Simulation summary

compound	space group	functional	remark	result	expt.
Rb2Mn5O8	C2	DFT-r2SCAN	the magnetic order is undecided	magnetic moment 0.00 μB/atom	-
Li2CN2	I4/mmm	DFT-PBE	-	density 1.50 g/cm³; energy above competing phases -349 meV/atom; cohesive energy 5.01 eV/atom	density 1.51 g/cm³ (tetragonal)
AgNiCl4	P1	r²SCAN+U	-	theoretical band gap 0.44 eV	-
MgFe2PdO6	R3	r²SCAN+U	-	formation energy -1.62 eV/atom	-
S5O8Cl6	C2	r²SCAN+D4	-	magnetic moment 0.00 μB/atom	-
PdTiF6	Fm-3m	DFT-r2SCAN	-	formation energy -2.81 eV/atom	-
NaReO4	P-1	DFT-PBE	-	theoretical band gap 4.51 eV	-
LiCuSe	Pnma	DFT-r2SCAN	-	density 4.28 g/cm³; energy above competing phases 63 meV/atom; cohesive energy 3.40 eV/atom	-
Ca3WO6	R-3	r²SCAN+U	-	formation energy -3.06 eV/atom	Ca3WO6 (P21/c): formation enthalpy -2930.5 kJ/mol, or -3.0372 eV/atom (298 K)
MnGeN2	P-4m2	DFT-PBEsol	-	magnetic moment 0.00 μB/atom	-
K3BP2	C2/c	r²SCAN+rVV10	-	density 1.86 g/cm³; energy above competing phases -90 meV/atom; cohesive energy 3.24 eV/atom	K3BP2 (monoclinic): density 1.802 g/cm³ (single crystal, X-ray density)
AuTe2Br	Cmcm	r²SCAN+D4	-	density 7.69 g/cm³; states at Fermi level 0.078 per eV per atom	-